DFT results

crystal & symmetry & system & functional & result \\
\hline
palladium & - & thin (110)-oriented layer, ~8 Å thick, outermost Pd replaced by Cu & optB88-vdW & density of electronic states g(E) within roughly 0.2 eV on either side of the Fermi level 1.385 states/eV per atom \\
Ge2SiC & P3m1 & - & LDA & density of electronic states g(E) within roughly 0.2 eV on either side of the Fermi level 0.173 states/eV per atom; Fermi velocity averaged over the Fermi surface 4.582 10⁵ m/s \\